Computed values

formula & system & theory & remark & electric quadrupole coupling constant C_Q of the O-17 nucleus [MHz] \\
\hline
a-InGaZnO$_4$ (cooling rate 270 K/ps) & O atom (bonded to 3 Ga at 1.82 to 1.99 Å), defect-free, quenched sample 6 & HSE06 on r2SCAN geometries & such values missed their lab check; a learned potential made the glass & 5.94 \\